crystal & space group & theory & energy offset between the first and second valence bands [eV] \\
\hline
Rb4TlCl5 & I4/m, No. 87 & r2SCAN+rVV10 & 1.08 \\
thiourea phase I (CH4N2S) & - & r2SCAN+rVV10 & 0.20 \\